Calculated properties

Sc3CoZn2 (space group P4/mmm, tetragonal), (1 1 0)-oriented surface, 6.8 Å film by HISS => calculated band gap 0.00 eV
Sc3ZrCo8 (space group R3m, rhombohedral), Hf_Sc (next to 12 Co, 1 Sc and 3 Zr), 1 in 9 by DFT-r2SCAN => lattice constant a 4.805 Å, lattice constant c 23.54 Å, change in volume per atom 0.096 %
V4Fe5Ga (space group P4/mmm) by DFT-PBEsol => formation energy -0.23 eV/atom
HfTaVC2 (space group R3m, rhombohedral), (11-20)-oriented surface, 7.8 Å film by DFT-HSE06 => work function 3.19 eV
YSc5AlN7 (space group Cm, monoclinic), Vac_Sc^0 (site 2 of 5), 28-atom cell, from the pure elements by DFT-r2SCAN => formation energy 10.25 eV
MoFeRhNi (space group I-4m2) by SCAN+rVV10 => magnetic moment 0.64 μB/atom
pyrite-type GeN2 (space group Pa-3, cubic) by HISS => calculated widest gap near the Fermi level 4.622 eV, calculated gap between filled and empty levels 4.622 eV
V4O2HF7 (space group P1, triclinic) by HISS => largest spin moment on one atom 1.597 μB
MnIr4 (space group I4/m, tetragonal) by TASK (remark: not the ground state) => magnetic moment 0.74 μB/atom
YNiZn4 (space group P-6m2, hexagonal), Ga_Zn (8-fold site), 4.17% Ga by DFT-PBEsol => density of states within about 0.4 eV of the Fermi level 0.514 states/eV per atom
Au3Ag (space group I4/mmm, tetragonal), (1 0 0)-oriented surface, 4.1 Å film by DFT-HSE06 (remark: doubtful: it includes the strain energy of another functional's geometry) => surface energy 0.97 J/m2
ZrAgAl (space group I4mm, tetragonal), (1 1 0)-oriented surface, 10.7 Å film by DFT-HSE06 => density of states within about 0.2 eV of the Fermi level 0.479 states/eV per atom